DFT results

GaAl5B2N8 [P3m1, #156]; PET-OMat-S (machine-learned potential); ΔHf -1.05 eV atom⁻¹